Calculations on an F atom (bonded to Al of the surface) of reacted SiF4 (split into F3Si (on Al, F and O) and F (on Al)) on a-Al2O3 with F coverage of 7.2 nm⁻² (coverage 0.90 per nm²) with r2SCAN ΔSCF on r2SCAN+rVV10 geometries (remark: not checked against measurements; one small patch, and a learned potential made the glass; the surface is metastable, as it has a lower form; other products may be lower) yield a ΔBE(F 1s) vs. F bonded to Si in SiF4(g) of -3.45 eV, a F 1s CLS in the initial-state approximation, relative to F bonded to Si in isolated SiF4 molecules of -2.30 eV and a final-state component ΔE_final of the F 1s shift from F bonded to Si in SiF4 gas of -1.15 eV.